First-principles data

[LAK on r2SCAN geometries] amorphous In-Ga-Zn oxide (In:Ga:Zn = 4:2:3), O atom (bonded to 1 In, 1 Ga and 1 Zn; to 2 In and 1 Ga without the defect; 2.48 Å from the defect) at interstitial H (charge -1; as H on metal; nearest metals In at 1.8 Å, In at 2.0 Å, Ga at 2.8 Å, Zn at 3.3 Å and Zn at 3.4 Å) (remark: such values missed their lab check; a learned potential made the glass; usually not the lowest form at this charge; includes a lasting rearrangement of the glass): ¹⁷O C_Q = 4.20 MHz
[LAK on r2SCAN geometries] non-crystalline InGaZnO₄ formed by cooling at 270 kelvin per picosecond, O atom (bonded to 1 In and 2 Zn; to 1 In and 3 Zn without the defect; 3.55 Å from the defect) at an O vacancy holding two H (charge +2; as one H on metal and a hydroxyl; the missing O was bonded to 2 In, 1 Ga and 1 Zn; nearest metals Ga at 1.7 Å, Zn at 2.2 Å, In at 2.3 Å, In at 2.3 Å and In at 3.7 Å) (remark: such values missed their lab check; a learned potential made the glass): ¹⁷O C_Q = 4.08 MHz
[LAK on r2SCAN geometries] amorphous In-Zn oxide (In:Zn = 1:3), O atom (bonded to 1 In and 3 Zn; 3.72 Å from the defect) at interstitial H (charge +1; as a hydroxyl; nearest metals Zn at 2.4 Å, Zn at 2.4 Å, Zn at 2.4 Å, In at 2.5 Å and In at 2.7 Å) (remark: such values missed their lab check; a learned potential made the glass): ¹⁷O C_Q = 1.89 MHz
[HSE06 on r2SCAN geometries] amorphous phase of In-Ga-Zn-O with 2:3:1 cation stoichiometry, O atom (bonded to 2 Ga and 2 Zn at 1.88 to 2.12 Å), defect-free quenched configuration #1 (remark: such values missed their lab check; a learned potential made the glass): ¹⁷O C_Q = -3.17 MHz
[LAK on r2SCAN geometries] amorphous phase of In-Ga-Zn-O with 3:1:1 cation stoichiometry, O atom (bonded to 2 In and 1 Ga; 3.06 Å from the defect) at an O vacancy (charge +2; the missing O was bonded to 3 In; nearest metals In at 2.2 Å, In at 2.2 Å, In at 2.7 Å, In at 3.4 Å and In at 3.6 Å) (remark: such values missed their lab check; a learned potential made the glass; includes a lasting rearrangement of the glass): ¹⁷O C_Q = 4.79 MHz
[HSE06 on r2SCAN geometries] amorphous Ga2O3, O atom (bonded to 3 Ga; to 4 Ga without the defect; 3.63 Å from the defect) at interstitial H (charge +1; as a hydroxyl; nearest metals Ga at 2.4 Å, Ga at 2.5 Å, Ga at 3.0 Å, Ga at 3.3 Å and Ga at 3.4 Å) (remark: such values missed their lab check; a learned potential made the glass): ¹⁷O C_Q = 3.26 MHz
[r²SCAN] amorphous phase of In-Ga-Zn-O with 1:3:6 cation stoichiometry, O atom (bonded to 1 Ga and 2 Zn; to 1 In, 1 Ga and 2 Zn without the defect; 2.58 Å from the defect) at interstitial H (charge -1; as H on metal; nearest metals Ga at 1.6 Å, Zn at 1.9 Å, Ga at 2.5 Å, Zn at 3.2 Å and Zn at 3.5 Å) (remark: such values missed their lab check; a learned potential made the glass; usually not the lowest form at this charge): ¹⁷O C_Q = 3.55 MHz, electric field gradient asymmetry parameter = 0.34
[HSE06 on r2SCAN geometries] In₂O₃ in the amorphous state, O atom (bonded to 4 In; 3.05 Å from the defect) at interstitial H (charge -1; as a hydroxyl; nearest metals In at 2.6 Å, In at 2.6 Å, In at 2.8 Å, In at 2.9 Å and In at 3.0 Å) (remark: such values missed their lab check; a learned potential made the glass; it may ionize in a larger cell; metals trap two of the electrons, and in HSE06 such forms are almost never as stable as charge +1; includes a lasting rearrangement of the glass): ¹⁷O C_Q = -1.14 MHz
[LAK on r2SCAN geometries] amorphous In-Ga oxide (In:Ga = 3:1), O atom (bonded to 2 In and 1 Ga; 2.29 Å from the defect) at interstitial H (charge +1; as a hydroxyl; nearest metals In at 2.7 Å, In at 2.8 Å, In at 2.8 Å, Ga at 3.0 Å and In at 3.2 Å) (remark: such values missed their lab check; a learned potential made the glass; includes a lasting rearrangement of the glass; the sign means little, as η is near 1): ¹⁷O C_Q = 3.86 MHz
[HSE06 on r2SCAN geometries] amorphous phase of In-Ga-Zn-O with 2:1:2 cation stoichiometry, O atom (bonded to 3 In at 2.05 to 2.15 Å), defect-free quenched configuration #3 (remark: such values missed their lab check; a learned potential made the glass): ¹⁷O C_Q = 6.00 MHz
[r2SCAN with semicore states] amorphous phase of In-Ga-Zn-O with 2:2:1 cation stoichiometry, O atom (bonded to 1 In and 2 Ga at 1.88 to 2.16 Å), defect-free quenched configuration #8 (remark: such values missed their lab check; a learned potential made the glass): ¹⁷O C_Q = 4.88 MHz
[LAK on r2SCAN geometries] amorphous In-Ga-Zn oxide (In:Ga:Zn = 10:1:1), O atom (bonded to 1 In, 1 Ga and 1 Zn; 3.47 Å from the defect) at an O vacancy holding two H (charge +2; as one H on metal and a hydroxyl; the missing O was bonded to 3 In; nearest metals In at 1.8 Å, In at 2.3 Å, In at 2.3 Å, In at 3.2 Å and In at 3.6 Å) (remark: such values missed their lab check; a learned potential made the glass): ¹⁷O C_Q = 4.85 MHz
[HSE06 on r2SCAN geometries] amorphous In-Zn oxide (In:Zn = 1:5), O atom (bonded to 1 In and 2 Zn; 3.60 Å from the defect) at interstitial H (charge -1; as H on metal; nearest metals Zn at 1.6 Å, In at 2.1 Å, Zn at 2.6 Å, Zn at 3.2 Å and Zn at 3.2 Å) (remark: such values missed their lab check; a learned potential made the glass; usually not the lowest form at this charge; the sign means little, as η is near 1): ¹⁷O C_Q = 3.70 MHz
[LAK on r2SCAN geometries] amorphous In-Zn oxide (In:Zn = 2:1), O atom (bonded to 4 In at 2.12 to 2.40 Å), defect-free, quenched sample 2 (remark: such values missed their lab check; a learned potential made the glass): ¹⁷O C_Q = 2.73 MHz
[r²SCAN] amorphous phase of In-Ga-Zn-O with 2:1:1 cation stoichiometry, O atom (bonded to 1 In, 1 Ga and 2 Zn; 3.88 Å from the defect) at interstitial H (charge +1; as a hydroxyl; nearest metals Zn at 2.2 Å, Ga at 2.4 Å, Zn at 2.4 Å, In at 2.6 Å and In at 2.8 Å) (remark: such values missed their lab check; a learned potential made the glass; the sign means little, as η is near 1): ¹⁷O C_Q = -2.52 MHz, electric field gradient asymmetry parameter = 0.90
[HSE06 on r2SCAN geometries] amorphous phase of In-Ga-Zn-O with 1:2:1 cation stoichiometry, O atom (bonded to 1 In, 1 Ga and 1 Zn; 1.98 Å from the defect) at interstitial H (charge +1; as a hydroxyl; nearest metals Ga at 2.4 Å, Ga at 2.4 Å, Zn at 2.4 Å, Ga at 2.7 Å and Zn at 2.9 Å) (remark: such values missed their lab check; a learned potential made the glass): ¹⁷O C_Q = 4.41 MHz
[r²SCAN] amorphous ternary oxide containing indium and zinc in a mole ratio of 1 to 2, O atom (bonded to 3 In and 2 Zn; 3.44 Å from the defect) at interstitial H (charge +1; as a hydroxyl; nearest metals Zn at 2.3 Å, Zn at 2.4 Å, In at 2.4 Å, Zn at 2.4 Å and In at 2.8 Å) (remark: such values missed their lab check; a learned potential made the glass): ¹⁷O C_Q = 2.18 MHz, electric field gradient asymmetry parameter = 0.64
[LAK on r2SCAN geometries] amorphous phase of In-Ga-Zn-O with 4:1:1 cation stoichiometry, O atom (bonded to 3 In and 1 Ga; 2.87 Å from the defect) at an O vacancy holding one H (charge -1; as H on metal; the missing O was bonded to 3 In and 1 Ga; nearest metals In at 1.6 Å, In at 1.7 Å, In at 2.5 Å, In at 3.3 Å and In at 3.4 Å) (remark: such values missed their lab check; a learned potential made the glass; it may ionize in a larger cell; metals trap two of the electrons, and in HSE06 such forms are almost never as stable as charge +1): ¹⁷O C_Q = -1.92 MHz
[HSE06 on r2SCAN geometries] amorphous In-Ga oxide (In:Ga = 2:1), O atom (bonded to 2 In and 2 Ga; 3.70 Å from the defect) at interstitial H (charge -1; as H on metal; nearest metals In at 1.8 Å, In at 2.2 Å, Ga at 2.3 Å, In at 2.6 Å and Ga at 3.5 Å) (remark: such values missed their lab check; a learned potential made the glass; usually not the lowest form at this charge): ¹⁷O C_Q = 2.90 MHz
[HSE06 on r2SCAN geometries] amorphous phase of In-Ga-Zn-O with 3:1:2 cation stoichiometry, O atom (bonded to 2 In, 1 Ga and 1 Zn; 2.98 Å from the defect) at interstitial H (charge +1; as a hydroxyl; nearest metals In at 2.6 Å, In at 2.7 Å, Ga at 2.9 Å, In at 3.0 Å and Ga at 3.1 Å) (remark: such values missed their lab check; a learned potential made the glass): ¹⁷O C_Q = -2.72 MHz
[r²SCAN] amorphous In-Ga-Zn oxide (In:Ga:Zn = 5:1:6), O atom (bonded to 2 In and 2 Zn; 3.37 Å from the defect) at an O vacancy (charge 0; the missing O was bonded to 1 In and 3 Zn; nearest metals In at 1.5 Å, Zn at 1.8 Å, Zn at 1.9 Å, Zn at 2.6 Å and Zn at 3.0 Å) (remark: such values missed their lab check; a learned potential made the glass): ¹⁷O C_Q = 2.71 MHz, electric field gradient asymmetry parameter = 0.69
[r2SCAN with semicore states] amorphous phase of In-Ga-Zn-O with 1:1:2 cation stoichiometry, O atom (bonded to 1 In, 1 Ga and 1 Zn at 1.82 to 2.09 Å), defect-free quenched configuration #6 (remark: such values missed their lab check; a learned potential made the glass): ¹⁷O C_Q = 4.66 MHz
[HSE06 on r2SCAN geometries] amorphous ternary oxide containing indium and zinc in a mole ratio of 1 to 1, O atom (bonded to 2 In and 1 Zn; 3.79 Å from the defect) at an O vacancy holding one H (charge +1; as H on metal; the missing O was bonded to 4 In; nearest metals In at 2.1 Å, In at 2.2 Å, In at 2.8 Å, Zn at 3.2 Å and In at 3.2 Å) (remark: such values missed their lab check; a learned potential made the glass; includes a lasting rearrangement of the glass): ¹⁷O C_Q = 3.61 MHz
[r²SCAN] amorphous In-Ga oxide (In:Ga = 1:1), O atom (bonded to 1 In and 2 Ga; 3.71 Å from the defect) at an O vacancy holding two H (charge +2; as one H on metal and a hydroxyl; the missing O was bonded to 1 In and 2 Ga; nearest metals In at 2.0 Å, Ga at 2.2 Å, Ga at 2.2 Å, Ga at 3.2 Å and In at 3.3 Å) (remark: such values missed their lab check; a learned potential made the glass; the structure isn't a minimum in HSE06): ¹⁷O C_Q = 4.01 MHz, electric field gradient asymmetry parameter = 0.47